Relaxed structures from a DFT study of these cases:
- the etch step (*Ge)3GeH + H(g) → (*Ge)2GeH2 + *Ge• (H• breaking the Ge-Ge back bond) on Ge(111), with one H on each top Ge atom
- the etch step H(g) → H (on the site's neighbour Ge), with the surface's Ge-Ge parted (the first reaction of H• near the Ge-Ge back bond of (*Ge)3GeH) on Ge(111), with one H on each top Ge atom

They can include metastable forms, forms that only their symmetry keeps from distorting, and reference structures, such as a clean host or a free molecule. Many lattices were held, and may come from another functional. Learned potentials proposed many of the starting structures, and made any amorphous part.

A slab (54 Ge and 19 H atoms, net moment 1 μB), relaxed in r2SCAN+rVV10 with the first 27 atoms held:
73
Lattice="11.9997 0 0 -5.9999 10.3921 0 0 0 25" pbc="T T F"
H 0 0 6
H 4 0 6
H 8 0 6
H -2 3.464 6
H 2 3.464 6
H 6 3.464 6
H -4 6.928 6
H 0 6.928 6
H 4 6.928 6
Ge 0 0 7.541
Ge 4 0 7.541
Ge 8 0 7.541
Ge -2 3.464 7.541
Ge 2 3.464 7.541
Ge 6 3.464 7.541
Ge -4 6.928 7.541
Ge 0 6.928 7.541
Ge 4 6.928 7.541
Ge 0 2.309 8.358
Ge 4 2.309 8.358
Ge 8 2.309 8.358
Ge -2 5.773 8.358
Ge 2 5.773 8.358
Ge 6 5.773 8.358
Ge -4 9.237 8.358
Ge 0 9.237 8.358
Ge 4 9.237 8.358
Ge -0.001 2.306 10.795
Ge 4.003 2.324 10.812
Ge 7.999 2.302 10.797
Ge -1.998 5.766 10.795
Ge 2 5.77 10.806
Ge 6.003 5.767 10.791
Ge -3.979 9.246 10.776
Ge 0.016 9.227 10.813
Ge 4 9.235 10.791
Ge 5.999 1.15 11.621
Ge 10 1.148 11.615
Ge 2 1.15 11.606
Ge 0.001 4.612 11.623
Ge 8.001 4.611 11.615
Ge -2 8.076 11.604
Ge 6.013 8.085 11.56
Ge 4.003 4.64 11.658
Ge 2.024 8.068 11.658
Ge 1.968 1.108 14.038
Ge -2.054 8.069 14.037
Ge 5.973 8.066 13.969
Ge 5.985 1.14 14.064
Ge 9.991 1.148 14.059
Ge 0.001 4.616 14.068
Ge 3.987 4.591 14.114
Ge 7.991 4.606 14.06
Ge 1.98 8.077 14.116
Ge 1.981 3.398 14.833
Ge 9.998 3.458 14.842
Ge -0.061 6.939 14.829
Ge 7.936 6.922 14.819
Ge 5.969 10.336 14.822
Ge -2.024 10.371 14.831
Ge 7.993 0.002 14.862
Ge 6 3.445 14.865
Ge 3.478 6.618 15.378
H 4.601 7.259 16.211
H 7.997 0.025 16.413
H 1.976 3.375 16.383
H 6.02 3.437 16.415
H 9.996 3.454 16.393
H -0.084 6.944 16.379
H 7.934 6.951 16.368
H 5.993 10.319 16.371
H -2.028 10.368 16.381
H 2.502 6.057 16.45

A slab (54 Ge and 19 H atoms, net moment 1 μB), relaxed in r2SCAN+rVV10 with the first 27 atoms held:
73
Lattice="11.9997 0 0 -5.9999 10.3921 0 0 0 25" pbc="T T F"
H 0 0 6
H 4 0 6
H 8 0 6
H -2 3.464 6
H 2 3.464 6
H 6 3.464 6
H -4 6.928 6
H 0 6.928 6
H 4 6.928 6
Ge 0 0 7.541
Ge 4 0 7.541
Ge 8 0 7.541
Ge -2 3.464 7.541
Ge 2 3.464 7.541
Ge 6 3.464 7.541
Ge -4 6.928 7.541
Ge 0 6.928 7.541
Ge 4 6.928 7.541
Ge 0 2.309 8.358
Ge 4 2.309 8.358
Ge 8 2.309 8.358
Ge -2 5.773 8.358
Ge 2 5.773 8.358
Ge 6 5.773 8.358
Ge -4 9.237 8.358
Ge 0 9.237 8.358
Ge 4 9.237 8.358
Ge 0 2.309 10.796
Ge 4 2.308 10.799
Ge 8.001 2.309 10.796
Ge -2 5.771 10.799
Ge 1.998 5.774 10.799
Ge 6.001 5.774 10.799
Ge -4.001 9.238 10.799
Ge 0.001 9.239 10.799
Ge 4.001 9.238 10.796
Ge 2.004 1.158 11.613
Ge 5.999 1.158 11.614
Ge 10.001 1.154 11.619
Ge 0.005 4.618 11.614
Ge 4.001 4.618 11.603
Ge 7.997 4.618 11.614
Ge -1.999 8.082 11.614
Ge 2.004 8.079 11.612
Ge 5.999 8.078 11.612
Ge 2.007 8.067 14.049
Ge 5.998 8.066 14.049
Ge 2.014 1.165 14.051
Ge 5.992 1.162 14.054
Ge 10.003 1.153 14.062
Ge 0.019 4.623 14.054
Ge 7.99 4.622 14.054
Ge -1.998 8.082 14.057
Ge -1.994 3.471 14.828
Ge -3.997 6.928 14.841
Ge 0.004 6.929 14.841
Ge -5.988 10.384 14.825
Ge -1.997 10.389 14.842
Ge 1.997 10.383 14.826
Ge 1.911 3.409 15.018
Ge 6.105 3.405 15.02
Ge 4.003 7.041 15.016
Ge 4.008 4.62 15.433
H 4.005 0 16.392
H -1.992 3.479 16.378
H 0.013 6.927 16.391
H 7.999 6.926 16.391
H -5.978 10.377 16.375
H 1.992 10.374 16.376
H 1.428 3.124 16.469
H 6.59 3.124 16.471
H 4.009 7.6 16.46
H 4.003 4.625 16.982

A slab (54 Ge and 19 H atoms, net moment 1 μB), relaxed in r2SCAN+rVV10 with the first 27 atoms held:
73
Lattice="11.9997 0 0 -5.9999 10.3921 0 0 0 25" pbc="T T F"
H 0 0 6
H 4 0 6
H 8 0 6
H -2 3.464 6
H 2 3.464 6
H 6 3.464 6
H -4 6.928 6
H 0 6.928 6
H 4 6.928 6
Ge 0 0 7.541
Ge 4 0 7.541
Ge 8 0 7.541
Ge -2 3.464 7.541
Ge 2 3.464 7.541
Ge 6 3.464 7.541
Ge -4 6.928 7.541
Ge 0 6.928 7.541
Ge 4 6.928 7.541
Ge 0 2.309 8.358
Ge 4 2.309 8.358
Ge 8 2.309 8.358
Ge -2 5.773 8.358
Ge 2 5.773 8.358
Ge 6 5.773 8.358
Ge -4 9.237 8.358
Ge 0 9.237 8.358
Ge 4 9.237 8.358
Ge -0.003 2.312 10.796
Ge 4.001 2.285 10.776
Ge 8.004 2.313 10.796
Ge -2.001 5.775 10.797
Ge 1.998 5.771 10.792
Ge 6 5.771 10.793
Ge -4.012 9.228 10.812
Ge 0.018 9.227 10.813
Ge 4.004 9.238 10.807
Ge 2 1.159 11.605
Ge 6.004 1.158 11.605
Ge 10.001 1.156 11.626
Ge 0 4.622 11.619
Ge 4 4.602 11.564
Ge 8.001 4.622 11.62
Ge -1.997 8.085 11.62
Ge 2.028 8.067 11.657
Ge 5.983 8.066 11.658
Ge 2.025 1.211 14.038
Ge 5.987 1.209 14.037
Ge 4.006 4.654 13.975
Ge 10.004 1.154 14.073
Ge 0 4.633 14.066
Ge 8.009 4.632 14.066
Ge -1.992 8.109 14.065
Ge 1.995 8.104 14.115
Ge 6.026 8.107 14.117
Ge 0.05 0.05 14.835
Ge 4.006 0.038 14.835
Ge 7.96 0.047 14.833
Ge 2.034 3.524 14.824
Ge 5.976 3.521 14.824
Ge -1.995 3.467 14.852
Ge -3.976 6.937 14.874
Ge -0.004 6.938 14.869
Ge 4.01 7.541 15.377
H 4.016 6.261 16.23
H 4.01 0.042 16.386
H 0.071 0.068 16.385
H 7.943 0.065 16.383
H -1.991 3.471 16.403
H 2.058 3.507 16.374
H 5.955 3.504 16.374
H -3.956 6.923 16.424
H -0.018 6.925 16.419
H 4.01 8.678 16.439

A slab (54 Ge and 19 H atoms, net moment 1 μB), relaxed in r2SCAN+rVV10 with the first 27 atoms held:
73
Lattice="11.9997 0 0 -5.9999 10.3921 0 0 0 25" pbc="T T F"
H 0 0 6
H 4 0 6
H 8 0 6
H -2 3.464 6
H 2 3.464 6
H 6 3.464 6
H -4 6.928 6
H 0 6.928 6
H 4 6.928 6
Ge 0 0 7.541
Ge 4 0 7.541
Ge 8 0 7.541
Ge -2 3.464 7.541
Ge 2 3.464 7.541
Ge 6 3.464 7.541
Ge -4 6.928 7.541
Ge 0 6.928 7.541
Ge 4 6.928 7.541
Ge 0 2.309 8.358
Ge 4 2.309 8.358
Ge 8 2.309 8.358
Ge -2 5.773 8.358
Ge 2 5.773 8.358
Ge 6 5.773 8.358
Ge -4 9.237 8.358
Ge 0 9.237 8.358
Ge 4 9.237 8.358
Ge -0.002 2.312 10.796
Ge 4.004 2.328 10.812
Ge 8 2.31 10.796
Ge -1.999 5.77 10.796
Ge 2 5.773 10.805
Ge 6.005 5.776 10.79
Ge 0.021 9.23 10.812
Ge 4.005 9.24 10.79
Ge -3.973 9.251 10.775
Ge 2 1.155 11.605
Ge 6.001 1.153 11.619
Ge 9.999 1.154 11.618
Ge 0 4.617 11.627
Ge 7.999 4.617 11.618
Ge -1.997 8.08 11.607
Ge 6.018 8.093 11.563
Ge 4.006 4.647 11.652
Ge 2.031 8.071 11.654
Ge 1.969 1.108 14.037
Ge -2.05 8.069 14.039
Ge 5.971 8.064 13.972
Ge 5.983 1.139 14.062
Ge 9.993 1.152 14.062
Ge 0.003 4.618 14.072
Ge 3.992 4.592 14.107
Ge 7.994 4.61 14.062
Ge 1.985 8.084 14.111
Ge 1.985 3.401 14.831
Ge -2 3.463 14.847
Ge -0.054 6.943 14.831
Ge 7.936 6.925 14.821
Ge 5.969 10.336 14.821
Ge -2.026 10.371 14.834
Ge 7.992 0.007 14.864
Ge 6.003 3.446 14.86
Ge 3.476 6.616 15.374
H 4.583 7.245 16.237
H 7.996 0.024 16.414
H 1.984 3.378 16.381
H 6.021 3.438 16.411
H 9.997 3.458 16.397
H 2.48 6.043 16.423
H -0.075 6.95 16.381
H 7.942 6.947 16.371
H 5.994 10.327 16.371
H -2.027 10.369 16.385
